interstitial H in amorphous In-Ga-Zn oxide (In:Ga:Zn = 1:4:1); HSE06 + transition-state theory with r2SCAN prefactors (remark: a learned potential made the glass; the activation energy is too high, to judge by measurements); σ(E_a) of the defect diffusivity across samples, q = +1, T = 100–400 °C 0.13 eV
H at an interstitial site in amorphous In-Ga-Zn oxide (In:Ga:Zn = 3:1:1 at. ratio); HISS + transition-state theory with r2SCAN prefactors (remark: a learned potential made the glass; the activation energy is too high, to judge by measurements); σ(E_a) of the defect diffusivity across samples, q = +1, T = 100–400 °C 0.12 eV
H at an interstitial site in amorphous In-Si-Zn oxide (In:Si:Zn = 3:1:2 at. ratio); HISS + transition-state theory with r2SCAN prefactors (remark: a learned potential made the glass; the activation energy is too high, to judge by measurements on In-Ga-Zn oxides); σ(E_a) of the defect diffusivity across samples, q = +1, T = 100–400 °C 0.17 eV